- (H3O)Cl3 (C2/m): r²SCAN+D4 volume 19 Å³ per atom